First-principles data

A Zn atom (bonded to 3 O; to 4 O without the defect; 2.56 Å from the defect) at an O vacancy (charge 0; the missing O was bonded to 2 Ga and 1 Zn; nearest metals Ga at 1.6 Å, Ga at 1.7 Å, Zn at 2.6 Å, Ga at 3.3 Å and Zn at 3.5 Å) in low-density amorphous InGaZnO4 (5.24 g/cm³) was studied in DFT (r2SCAN) (remark: not checked against measurements; a learned potential made the glass; with the core hole its sign may differ), where its initial-state Zn 1s binding-energy shift (relative to its element's mean in the defect-free film) equals 1.45 eV and its initial-state Zn 1s binding-energy shift (relative to the same atom without the defect) equals 0.80 eV.
Within DFT (r2SCAN), a Zn atom (with a share of the trapped electrons; neighbours O at 1.97, 1.97 and 2.20 Å; nearest metal Zn at 2.47 Å; 3.68 Å from the defect) at interstitial H (charge -1; as a hydroxyl; nearest metals Ga at 2.5 Å, Ga at 2.6 Å, Ga at 2.6 Å, In at 2.7 Å and Ga at 3.4 Å) in a-InGaZnO (In:Ga:Zn = 1:2:1) (remark: not checked against measurements; a learned potential made the glass; metals trap two of the electrons, and in HSE06 such forms are almost never as stable as charge +1; includes a lasting rearrangement of the glass; without the cell's charged background, about 0.2 eV higher per unit of positive charge; with the core hole its sign may differ) is found to have an initial-state Zn 1s binding-energy shift (relative to its element's mean in the defect-free film) of 0.43 eV and an initial-state Zn 1s binding-energy shift (relative to the same atom without the defect) of 0.63 eV.
A Zn atom (bonded to 4 O; 3.23 Å from the defect) at an O vacancy holding one H (charge -1; as H on metal; the missing O was bonded to 1 Ga and 2 Zn; nearest metals Ga at 1.9 Å, Zn at 2.0 Å, Zn at 2.5 Å, Zn at 3.5 Å and Zn at 3.6 Å) in a-InGaZnO (In:Ga:Zn = 1:1:4) was studied in DFT (r2SCAN) (remark: not checked against measurements; a learned potential made the glass; metals trap two of the electrons, and in HSE06 such forms are almost never as stable as charge +1; includes a lasting rearrangement of the glass; without the cell's charged background, about 0.2 eV higher per unit of positive charge; with the core hole its sign may differ), where its initial-state Zn 1s binding-energy shift (relative to its element's mean in the defect-free film) equals -0.02 eV and its initial-state Zn 1s binding-energy shift (relative to the same atom without the defect) equals 0.13 eV.
Within DFT (r2SCAN), a Zn atom (bonded to 4 O; 2.96 Å from the defect) at interstitial H (charge -1; as a hydroxyl; nearest metals Ga at 2.4 Å, Zn at 2.6 Å, In at 2.7 Å, In at 2.7 Å and Zn at 3.0 Å) in a-InGaZnO (In:Ga:Zn = 1:3:6) (remark: not checked against measurements; a learned potential made the glass; metals trap two of the electrons, and in HSE06 such forms are almost never as stable as charge +1; without the cell's charged background, about 0.2 eV higher per unit of positive charge; with the core hole its sign may differ) is found to have an initial-state Zn 1s binding-energy shift (relative to its element's mean in the defect-free film) of 0.27 eV and an initial-state Zn 1s binding-energy shift (relative to the same atom without the defect) of 0.18 eV.
A Zn atom (bonded to 4 O; 3.80 Å from the defect) at interstitial H (charge -1; as a hydroxyl; nearest metals Zn at 2.3 Å, In at 2.4 Å, In at 2.7 Å, In at 2.8 Å and In at 3.0 Å) in a-InGaZnO (In:Ga:Zn = 3:1:2) was studied in DFT (r2SCAN) (remark: not checked against measurements; a learned potential made the glass; metals trap two of the electrons, and in HSE06 such forms are almost never as stable as charge +1; includes a lasting rearrangement of the glass; without the cell's charged background, about 0.2 eV higher per unit of positive charge; with the core hole its sign may differ), where its initial-state Zn 1s binding-energy shift (relative to its element's mean in the defect-free film) equals 0.10 eV and its initial-state Zn 1s binding-energy shift (relative to the same atom without the defect) equals -0.01 eV.
A Zn atom (bonded to 3 O; to 4 O without the defect; 3.40 Å from the defect) at interstitial H (charge -1; as a hydroxyl; nearest metals In at 2.5 Å, In at 2.6 Å, In at 2.6 Å, In at 2.7 Å and Zn at 3.4 Å) in a-InGaZnO (In:Ga:Zn = 5:1:3) was studied in DFT (r2SCAN) (remark: not checked against measurements; a learned potential made the glass; it may ionize in a larger cell; metals trap two of the electrons, and in HSE06 such forms are almost never as stable as charge +1; includes a lasting rearrangement of the glass; without the cell's charged background, about 0.2 eV higher per unit of positive charge; with the core hole its sign may differ), where its initial-state Zn 1s binding-energy shift (relative to its element's mean in the defect-free film) equals 0.81 eV and its initial-state Zn 1s binding-energy shift (relative to the same atom without the defect) equals 0.62 eV.
Within DFT (r2SCAN), a Zn atom (bonded to 4 O; to 5 O without the defect; 2.26 Å from the defect) at an O vacancy holding one H (charge +1; as H on metal; the missing O was bonded to 1 Ga and 3 Zn; nearest metals Ga at 1.7 Å, Zn at 2.1 Å, Zn at 2.1 Å, Zn at 2.3 Å and Ga at 3.0 Å) in a-InGaZnO (In:Ga:Zn = 1:3:2) (remark: not checked against measurements; a learned potential made the glass; without the cell's charged background, about 0.2 eV higher per unit of positive charge; with the core hole its sign may differ) is found to have an initial-state Zn 1s binding-energy shift (relative to its element's mean in the defect-free film) of 0.67 eV and an initial-state Zn 1s binding-energy shift (relative to the same atom without the defect) of 0.83 eV.
Within DFT (r2SCAN), a Zn atom (bonded to 4 O; 3.40 Å from the defect) at an O vacancy holding two H (charge +2; as one H on metal and a hydroxyl; the missing O was bonded to 1 Ga and 3 Zn; nearest metals Ga at 1.9 Å, Zn at 1.9 Å, Zn at 2.1 Å, Zn at 2.8 Å and Zn at 3.3 Å) in amorphous gallium zinc oxide with an atomic Ga:Zn ratio of 1:2 (remark: not checked against measurements; a learned potential made the glass; without the cell's charged background, about 0.2 eV higher per unit of positive charge; with the core hole its sign may differ) is found to have an initial-state Zn 1s binding-energy shift (relative to its element's mean in the defect-free film) of -0.20 eV and an initial-state Zn 1s binding-energy shift (relative to the same atom without the defect) of -0.10 eV.
Within DFT (r2SCAN), a Zn atom (bonded to 5 O; 3.93 Å from the defect) at an O vacancy (charge 0; the missing O was bonded to 2 In and 2 Zn; nearest metals Zn at 1.7 Å, In at 1.8 Å, In at 2.5 Å, Zn at 2.6 Å and Zn at 3.5 Å) in a-InGaZnO (In:Ga:Zn = 1:1:2) (remark: not checked against measurements; a learned potential made the glass; with the core hole its sign may differ) is found to have an initial-state Zn 1s binding-energy shift (relative to its element's mean in the defect-free film) of -0.07 eV and an initial-state Zn 1s binding-energy shift (relative to the same atom without the defect) of -0.06 eV.
A Zn atom (bonded to 4 O; 2.39 Å from the defect) at interstitial H (charge -1; as a hydroxyl; nearest metals In at 2.3 Å, Zn at 2.4 Å, Zn at 2.5 Å, Zn at 2.5 Å and Zn at 2.6 Å) in amorphous indium zinc oxide with an atomic In:Zn ratio of 1:5 was studied in DFT (r2SCAN) (remark: not checked against measurements; a learned potential made the glass; metals trap two of the electrons, and in HSE06 such forms are almost never as stable as charge +1; without the cell's charged background, about 0.2 eV higher per unit of positive charge; with the core hole its sign may differ), where its initial-state Zn 1s binding-energy shift (relative to its element's mean in the defect-free film) equals 0.06 eV and its initial-state Zn 1s binding-energy shift (relative to the same atom without the defect) equals -0.01 eV.
Within DFT (r2SCAN), a Zn atom (bonded to 4 O; 2.94 Å from the defect) at an O vacancy holding one H (charge +1; as H on metal; the missing O was bonded to 1 In and 3 Zn; nearest metals Zn at 1.6 Å, Zn at 2.3 Å, In at 2.3 Å, Zn at 2.9 Å and Zn at 3.6 Å) in amorphous In-Zn oxide (In:Zn = 1:2) (remark: not checked against measurements; a learned potential made the glass; includes a lasting rearrangement of the glass; without the cell's charged background, about 0.2 eV higher per unit of positive charge; with the core hole its sign may differ) is found to have an initial-state Zn 1s binding-energy shift (relative to its element's mean in the defect-free film) of -0.21 eV and an initial-state Zn 1s binding-energy shift (relative to the same atom without the defect) of -0.12 eV.
A Zn atom (bonded to 3 O; 3.04 Å from the defect) at an O vacancy holding one H (charge -1; as H on metal; the missing O was bonded to 1 In, 1 Ga and 1 Zn; nearest metals Ga at 1.8 Å, Zn at 2.1 Å, In at 2.7 Å, In at 3.0 Å and Zn at 3.0 Å) in a-InGaZnO (In:Ga:Zn = 5:1:6) was studied in DFT (r2SCAN) (remark: not checked against measurements; a learned potential made the glass; it may ionize in a larger cell; metals trap two of the electrons, and in HSE06 such forms are almost never as stable as charge +1; includes a lasting rearrangement of the glass; without the cell's charged background, about 0.2 eV higher per unit of positive charge; with the core hole its sign may differ), where its initial-state Zn 1s binding-energy shift (relative to its element's mean in the defect-free film) equals 0.47 eV and its initial-state Zn 1s binding-energy shift (relative to the same atom without the defect) equals -0.14 eV.
A Zn atom (bonded to 4 O; 2.43 Å from the defect) at an O vacancy holding one H (charge -1; as H on metal; the missing O was bonded to 2 In and 2 Zn; nearest metals Zn at 1.8 Å, In at 2.0 Å, In at 2.3 Å, Zn at 2.4 Å and Zn at 3.3 Å) in amorphous indium zinc oxide with an atomic In:Zn ratio of 1:3 was studied in DFT (r2SCAN) (remark: not checked against measurements; a learned potential made the glass; it may ionize in a larger cell; metals trap two of the electrons, and in HSE06 such forms are almost never as stable as charge +1; without the cell's charged background, about 0.2 eV higher per unit of positive charge; with the core hole its sign may differ), where its initial-state Zn 1s binding-energy shift (relative to its element's mean in the defect-free film) equals 0.31 eV and its initial-state Zn 1s binding-energy shift (relative to the same atom without the defect) equals 0.07 eV.